DFT results

compound  case  functional  remark  result
Ti substituting for Al at the Σ5 (310)[001] symmetric tilt grain boundary in θ-CuAl2  areal solute density 1/0.91 nm⁻²  r²SCAN  not checked against measurements  solute-induced change in the work of separation per solute atom in the Rice-Wang model, lowest-energy site on either fracture surface (negative = embrittling) 0.49 eV; solute-induced change in work of separation, with the solute at its most stable site on either fracture surface 0.09 J/m2; surface binding energy of the solute with respect to a substitutional site in bulk CuAl2, most stable site on either fracture surface, negative for binding -0.02 eV
Ag solute at the Σ13 (510)/[001] symmetrical tilt grain boundary of bcc Mo  areal solute density 1/0.76 nm⁻²  PBEsol  only its sign in r2SCAN was checked against measurements  solute-induced change in the work of separation per solute atom in the Rice-Wang model, lowest-energy site on either fracture surface (negative = embrittling) -1.48 eV
B_Si at the Σ11 (113)[1-10] symmetric tilt grain boundary in CaF2-type CoSi2  areal solute density 1/0.94 nm⁻²  r²SCAN  not checked against measurements; the fracture surfaces are metastable; the host has moments that may be an artifact  solute-induced change in the work of separation per solute atom in the Rice-Wang model, lowest-energy site on either fracture surface (negative = embrittling) 0.05 eV; solute-induced change in work of separation, with the solute at its most stable site on either fracture surface 0.01 J/m2; surface binding energy of the solute with respect to a substitutional site in bulk CoSi2, most stable site on either fracture surface, negative for binding -1.20 eV
Al at the Ru(0001)/Ta-terminated WC-type TaN(0001) coincidence interface  1 solute per 1.01 nm², 16:13 surface unit cell match, twist angle 13.9°, TaN strain 2.2% and 2.2%  r²SCAN  this method missed its lab check; an idealized interface, with no sites tried inside the TaN; the host has moments that may be an artifact; the conductor would break within itself first  ΔW_sep per solute atom (Rice-Wang), solute on the TaN fracture surface, negative for embrittlement 0.40 eV; areal change in work of separation caused by the solute (negative if embrittling), solute on the TaN fracture surface 0.06 J/m2
C11b WSi2 with Cl substituted on W sites at the (103)[010] symmetric tilt grain boundary  areal solute density 1/1.00 nm⁻²  RPBE  not checked against measurements; a lower, rearranged form isn't counted  ΔW_sep per solute atom (Rice-Wang), as-cleaved solute site, negative for embrittlement -5.73 eV
W solute atom at the Σ3 (111) symmetric tilt grain boundary about [1-10] in fcc Cu  areal solute density 1/0.66 nm⁻²  RPBE  only its sign in r2SCAN was checked against measurements  solute-induced change in the work of separation per solute atom in the Rice-Wang model, lowest-energy site on either fracture surface (negative = embrittling) 0.06 eV
Cl solute atom at the Σ3 (111) symmetric tilt grain boundary about [1-10] in fcc Rh  areal solute density 1/0.75 nm⁻²  PBEsol  only its sign in r2SCAN was checked against measurements  solute-induced change in the work of separation per solute atom in the Rice-Wang model, lowest-energy site on either fracture surface (negative = embrittling) -4.79 eV
Mo_Ni at the Σ3 (112)[1-10] STGB in CsCl-type NiAl  areal solute density 1/0.80 nm⁻²  PBEsol  not checked against measurements  ΔW_sep per solute atom (Rice-Wang), as-cleaved solute site, negative for embrittlement 0.65 eV
manganese at the coincidence-lattice interface of copper (111) with the nitrogen-terminated (111) face of TiN  1 solute per 0.66 nm², 4:3 surface unit cell match, twist angle 30°, TiN strain -2.4% and -2.4%  RPBE  the same calculation in r2SCAN missed its lab check; an idealized interface, with no sites tried inside the TiN  ΔW_sep per solute atom (Rice-Wang), solute on the TiN fracture surface, negative for embrittlement -0.33 eV
B at the coincidence-site-lattice interface Rh(111)/bcc Ta(110)  one solute per 0.75 nm² of interface, lattice-matched at 6:5 surface cells with a 19.5° twist, mismatch strain of -0.4% and -2.4% taken up by Ta  r²SCAN  this method missed its lab check; an idealized interface, with no sites tried inside the Ta; the host has moments that may be an artifact; the conductor would break within itself first  Δ(2γ_int) per solute atom in the Rice-Wang model, solute on the Rh fracture surface (negative = embrittling) -0.09 eV; solute-induced change in work of separation, with the solute on the Rh side after fracture -0.02 J/m2
interstitial C at the metastable form of the coincidence interface of C54 TiSi2(001) with N-terminated wurtzite AlN(000-1)  interfacial area of 0.79 nm² per solute, 4:9 surface-cell matching, rotated 0.1°, strains of 2.5% and 1.9% applied to AlN, a the shortest and c the longest lattice axis  PBEsol  the same calculation in r2SCAN missed its lab check; an idealized interface, with no sites tried inside the AlN; the clean interface may be only metastable; the fracture surfaces are metastable; the conductor would break within itself first  ΔW_sep per solute atom (Rice-Wang), solute on the TiSi2 fracture surface, negative for embrittlement -0.38 eV
Si segregated at the Σ9 (114)[1-10] symmetric tilt grain boundary in bcc W  areal solute density 1/0.85 nm⁻²  r²SCAN  only its sign was checked against measurements  solute-induced change in the work of separation per solute atom in the Rice-Wang model, lowest-energy site on either fracture surface (negative = embrittling) -1.15 eV; solute-induced change in work of separation, with the solute at its most stable site on either fracture surface -0.22 J/m2